r²SCAN with HSE06's shift gives amorphous Al0.38Y0.23Si0.21B0.18O1.605 (remark: a learned potential made the glass) a calculated Tauc optical gap of 6.289 eV and a refractive index (633 nm) of 1.684.

r²SCAN with HSE06's shift gives amorphous Al0.26Ti0.08Te0.66O1.87 (remark: a learned potential made the glass) a calculated Tauc optical gap of 3.779 eV and a refractive index (633 nm) of 2.011.

r²SCAN with HSE06's shift predicts that amorphous SiSrAlOxNy (Si:Sr:Al = 60:26:14, O:N = 49:51) (remark: a learned potential made the glass) has a calculated Tauc optical gap of 4.651 eV and a refractive index (633 nm) of 1.827.

r²SCAN with HSE06's shift predicts that amorphous Al0.6P0.28B0.12O1.78 (remark: a learned potential made the glass) has a calculated Tauc optical gap of 6.862 eV and a refractive index (633 nm) of 1.568.

r²SCAN with HSE06's shift predicts that amorphous Al0.46Hf0.31Si0.18Ti0.05O1.77 (remark: a learned potential made the glass) has a calculated Tauc optical gap of 4.828 eV and a refractive index (633 nm) of 1.793.

r²SCAN with HSE06's shift gives amorphous Ge0.35Sb0.08Se0.57 (remark: a learned potential made the glass; this method failed a lab check: Tauc gap, between like materials) a calculated Tauc optical gap of 1.339 eV.

r²SCAN with HSE06's shift gives amorphous Si0.21Te0.79 (remark: a learned potential made the glass; this method failed a lab check: Tauc gap, between like materials) a calculated Tauc optical gap of 0.889 eV.

r²SCAN with HSE06's shift predicts that amorphous Si0.59Sr0.23Ca0.18O1.59 (remark: a learned potential made the glass) has a calculated Tauc optical gap of 6.236 eV and a refractive index (633 nm) of 1.607.

r²SCAN with HSE06's shift gives amorphous SiSrOxNy (Si:Sr = 65:35, O:N = 64:36) (remark: a learned potential made the glass) a calculated Tauc optical gap of 5.048 eV and a refractive index (633 nm) of 1.761.

r²SCAN with HSE06's shift predicts that amorphous Ti0.68La0.32O1.84 (remark: a learned potential made the glass) has a calculated Tauc optical gap of 4.238 eV and a refractive index (633 nm) of 2.270.

r²SCAN with HSE06's shift gives amorphous Al0.51Sr0.49O1.255 (remark: a learned potential made the glass) a calculated Tauc optical gap of 4.893 eV and a refractive index (633 nm) of 1.704.

r²SCAN with HSE06's shift gives amorphous SiBOxNy (Si:B = 70:30, O:N = 91:9) (remark: a learned potential made the glass) a calculated Tauc optical gap of 6.649 eV and a refractive index (633 nm) of 1.515.

r²SCAN with HSE06's shift gives amorphous SiAlOxNy (Si:Al = 80:20, O:N = 29:71) (remark: a learned potential made the glass) a calculated Tauc optical gap of 4.979 eV and a refractive index (633 nm) of 1.929.

r²SCAN with HSE06's shift gives amorphous Hf0.57Si0.35Ta0.08O2.04 (remark: a learned potential made the glass) a calculated Tauc optical gap of 5.231 eV and a refractive index (633 nm) of 1.875.

r²SCAN with HSE06's shift predicts that amorphous Si0.42Al0.39B0.19O1.71 (remark: a learned potential made the glass) has a calculated Tauc optical gap of 6.732 eV and a refractive index (633 nm) of 1.523.

r²SCAN with HSE06's shift gives amorphous HfZrOxNy (Hf:Zr = 51:49, O:N = 95:5) (remark: a learned potential made the glass) a calculated Tauc optical gap of 4.404 eV and a refractive index (633 nm) of 2.205.